compound  case  method  remark  reaction energy (final less initial state) [eV]
a regular Hf-O bond near the interface of HfO2 on Ge(001)  1.8 Å into the amorphous HfO2 from interface 1, the upper (001) face of Ge against HfO2, total charge 0, reaction: among the atoms of Hf-O + H2O, a step that breaks Ge-Ge, O-Hf, O-Hf, Hf-O and O-H and forms Ge-O, Hf-O, Hf-O and O-H  DFT (r2SCAN)  one path at one site in one model; an end point may not be fully relaxed; the path dips below its start; not checked against measurements  -0.86
model 2 of the a-HfO2/a-SiO2 interface with a nearby oxygen vacancy  1.2 Å into the amorphous SiO2 from interface 1, total charge 0, reaction: Si-Si + HF → Si-F + H-Si  HISS  one path at one site in one model; an end point may not be fully relaxed; may include a change elsewhere in the stack; the reactants have a lower arrangement; the products have a lower arrangement; not checked against measurements  -0.42
an O vacancy near the interface of Al-doped HfO2/SiO2 on Si(001)  0.8 Å into the amorphous SiO2 from interface 2, the first interface of SiO2 with HfO2, total charge 0, reaction: Si-Si + H2 → Si-H + H-Si  hybrid DFT (HSE06)  one path at one site in one model; an end point may not be fully relaxed; may include a change elsewhere in the stack; the path dips below its end; not checked against measurements  -0.18
ordinary C-O bond near the interface of SiO2 with 4H-SiC(1-100)  0.4 Å into the amorphous SiO2 from interface 1, total charge 0, reaction: C-O + H2O → C-OH + H-O  HISS  one path at one site in one model; may include a change elsewhere in the stack; the reactants have a lower arrangement; the products have a lower arrangement; not checked against measurements  0.61
Si DB (SiO2≡Si•) near the SiO2/strained Si0.75Ge0.25(110) interface (Si0.75Ge0.25 lattice-matched to Si)  1.4 Å into the amorphous SiO2 from interface 1, total charge 0, reaction: Si-H + NH3 → Si-NH2 + H2  r2SCAN+rVV10  one path at one site in one model; an end point may not be fully relaxed; not checked against measurements  -0.03